Simulation summary

- chalcopyrite AgGaSe2 (I-42d), Mg on Ga's site, in the growth that favours it most: r²SCAN+rVV10 with HSE06 band edges formation energy with Fermi level in mid gap 0.34 eV
- zinc oxide (ZnO) (P63mc, hexagonal), O self-interstitial, in the growth regime where the defect forms most readily: r²SCAN with HSE06 band edges formation energy with Fermi level in mid gap 3.14 eV